Computed values

Compound, Space group, Method, Volume [Å³ per atom]
monoclinic LuS2, "C2/m, monoclinic", DFT-r2SCAN, 21.6